- CdAlGaSe3Te (P1), +3% biaxial strain in the (100) plane, other dimensions held: HSE06 hybrid DFT calculated lowest direct bandgap 2.371 eV
- Ir2 Ru1 (P-3m1): PET-OMAD-S (machine-learned potential) shear modulus (VRH average) 250.8 GPa, polycrystalline Young's modulus (Hill) 611.1 GPa, elastic modulus C11 720.0 GPa, elastic modulus C12 195.5 GPa, elastic modulus C13 172.1 GPa, elastic modulus C33 733.6 GPa
- Al5NPAs3 (Cm): DFT (PBEsol) (remark: doubtful) effective mass of electrons 0.40 m_0
- Al2 Nb1 W5 (P-4m2): optB88-vdW calculated bandgap 0.00 eV
- Ga1 Ir1 Ti1 Zn1 (F-43m): r2SCAN meta-GGA ΔHf -0.59 eV/atom
- Ga2 N1 P1 (R3m), +3% biaxial strain in the (0001) plane: SevenNet-0 (machine-learned potential) V/N 17.1 Å³ per atom
- ordered Al0.5Ga0.5Pd (Cmcm): PET-OMat-S (machine-learned potential) B0 137 GPa
- SrCaNBr (P-3m1): PET-OMat-S (machine-learned potential) V/N 22.9 Å³ per atom